Simulation summary

We ran LDA on a 4-monolayer MoSe$_{2}$ film in the AbA/BcB/CaC/AbA configuration (site letters run upward, anions uppercase, external field D/ε0 measured along the upward normal, nuclei fixed, step = V$_{above}$ − V$_{below}$ in vacuum once the external field's own potential is taken out) (remark: not checked against measurements) and found that its potential step ΔV under a vertical field of 2 V/nm is 4311.6 mV.
We ran rev-vdW-DF2 on AbC AcB-stacked antiparallel bilayer PtSe$_{2}$ (site letters run upward, anions uppercase, external field D/ε0 measured along the upward normal, nuclei fixed, step = V$_{above}$ − V$_{below}$ in vacuum once the external field's own potential is taken out) (remark: not checked against measurements) and found that its potential step ΔV under a vertical field of 2 V/nm is 2117.4 mV.
When bilayer H-MoTe$_{2}$ at 0° twist with the stacking sequence AbA BcB (site letters run upward, anions uppercase, external field D/ε0 measured along the upward normal, nuclei fixed, step = V$_{above}$ − V$_{below}$ in vacuum once the external field's own potential is taken out) is calculated with r²SCAN+rVV10 (remark: not checked against measurements), the potential step ΔV under a vertical field of 2 V/nm is 2461.0 mV.
When a 4-monolayer WSe$_{2}$ film in the AbA/BcB/CaC/AbA configuration (site letters run upward, anions uppercase, external field D/ε0 measured along the upward normal, nuclei fixed, step = V$_{above}$ − V$_{below}$ in vacuum once the external field's own potential is taken out) is calculated with rev-vdW-DF2 (remark: not checked against measurements), the potential step ΔV under a vertical field of 2 V/nm is 4376.9 mV.
When a 4-monolayer WS$_{2}$ film in the AbA/BcB/CaC/AbA configuration (site letters run upward, anions uppercase, external field D/ε0 measured along the upward normal, nuclei fixed, step = V$_{above}$ − V$_{below}$ in vacuum once the external field's own potential is taken out) is calculated with rev-vdW-DF2 (remark: not checked against measurements), the potential step ΔV under a vertical field of 2 V/nm is 3976.0 mV.